DFT results

rhombohedral ordered Ba0.75Sr0.25Si2 in R32, rhombohedral / PBE+D3 (remark: doubtful: it includes the strain energy of another functional's geometry) / enthalpy of mixing ΔH_mix from the P4332 end members BaSi2 and SrSi2 0.944 meV per atom